First-principles data

When N2 adsorbed on Al/Cu-terminated η2-CuAl(001) (axes b < c < a) is calculated with detailed balance with unit sticking on r2SCAN+rVV10//rev-vdW-DF2 (remark: the same calculation in rev-vdW-DF2 missed its lab check on binding energies), the log10 k_des(200 °C) in s⁻¹ is 12.8, the log10 k_des(300 °C) in s⁻¹ is 13.1 and the log10 k_des(400 °C) in s⁻¹ is 13.2.
When an O atom (bonded to 1 Ga and 2 Zn; 3.88 Å from the defect) at an O vacancy holding one H (charge -1; as H on metal; the missing O was bonded to 2 Ga and 1 Zn; nearest metals Ga at 1.8 Å, Ga at 1.9 Å, Ga at 3.1 Å, Ga at 3.1 Å and Zn at 3.3 Å) in amorphous Ga-Zn oxide (Ga:Zn = 2:1) is calculated with LAK on r2SCAN geometries (remark: such values missed their lab check; a learned potential made the glass; metals trap two of the electrons), the NQCC C_Q for ¹⁷O is 3.94 MHz.
We ran ωB97X-D3(BJ) on the transition state of the gas-phase silylation Co(tmeda)Cl2 + SiHCl3 → Co(SiCl3)(tmeda)Cl + HCl (quartet path; tmeda: tetramethylethylenediamine) and found that its Co···Cl separation in the bond undergoing cleavage is 2.71 Å, its Mayer bond index of the breaking Co···Cl bond is 0.28, its H···Si separation in the bond undergoing cleavage is 2.24 Å, its Mayer bond index of the breaking H···Si bond is 0.12, its incipient Co–Si bond distance is 2.50 Å and its Mayer bond order of the incipient Co···Si bond is 0.74.
When polar orthorhombic (Pca21) Hf0.5Zr0.5O2 with Er on 6.25% of the cation sites and compensating vacancies on 1.56% of the O sites ((001) film at -2% biaxial strain, one quasi-random Hf15Zr15Er2O63 cell, lowest unconstrained path found for polarization reversal in 32 formula units) is calculated with HSE06 on r2SCAN+rVV10 geometries (remark: not checked against measurements; the path passes a structure below both polar states), the transition-state energy for polarization switching, relative to the initial polar state is 31.1 meV per formula unit.
We ran PBEsol on r2SCAN geometries on one impact of a neutral 35 eV Ar atom on bare amorphous Al2O3 (incident along the normal, on a line that passes 0.79 Å from O 0.6 Å below the top and 0.88 Å from Al 1.2 Å below the top, slab at 0 K) (remark: not checked against measurements; one trajectory, not a mean; a learned potential made the glass) and found that its net energy change of the relaxed slab plus any departed species at rest, relative to the pristine slab and the free projectile is 1.41 eV.
When an O atom (bonded to 2 Ga and 1 Zn; to 1 In and 2 Ga without the defect; 2.58 Å from the defect) at an O vacancy (charge +2; the missing O was bonded to 2 Ga and 1 Zn; nearest metals Zn at 2.0 Å, Ga at 2.3 Å, Ga at 2.6 Å, In at 3.0 Å and Ga at 3.7 Å) in amorphous InGaZnO_x (In/Ga/Zn molar ratio 1/4/1) is calculated with r2SCAN (remark: such values missed their lab check; a learned potential made the glass; includes a lasting rearrangement of the glass), the NQCC C_Q for ¹⁷O is 5.43 MHz and the quadrupolar asymmetry parameter ηQ is 0.40.
When the V(Si)–P(Si) center in zinc-blende carborundum (3C polytype, charge -1, spin 1, about Cs symmetry, nucleus: C with 3 Si at 1.82 to 1.83 Å, with the most spin, mean of 2 alike) is calculated with DD-PBE0 on HSE06 geometries, the carbon-13 contact hyperfine coupling is 61.7 MHz, the ¹³C anisotropic hyperfine parameter b (A∥ = a + 2b) is 23.2 MHz and the spin density integrated over the atom's Voronoi cell is 0.530 electrons.
We ran r2SCAN on r2SCAN+rVV10 geometries on one H2O molecule in amorphous GeSe2 (at one cell's lowest site, centred 2.52 Å from the nearest atom of the undisturbed glass, closest contact O to Ge 1.98 Å) (remark: not checked against measurements; a learned potential made the glass; bonds of the glass change) and found that its E_sol (vs. free gas, < 0 if bound) is -0.37 eV.